Calculated properties

Calculations on Ni3Zn2Ga2 (R-3m) with r²SCAN yield a nearest neighbours (Ni–Ga) of 2.35 Å and a nearest neighbours (Ni–Zn) of 2.47 Å.
Calculations on N2 P1 Zr4 (Cmcm) with r²SCAN yield a nearest neighbours (Zr–N) of 2.22 Å and a nearest neighbours (Zr–P) of 2.59 Å.
With r²SCAN+rVV10, we obtain for barium lead indium bromide (BaPbIn2Br6) (R3) a nearest neighbours (Pb–Br) of 2.99 Å, a nearest neighbours (In–Br) of 3.05 Å and a nearest neighbours (Ba–Br) of 3.20 Å.
Calculations on intermetallic YScPt2 (Amm2) with r²SCAN yield a nearest neighbours (Y–Pt) of 2.77 Å and a nearest neighbours (Sc–Pt) of 2.83 Å.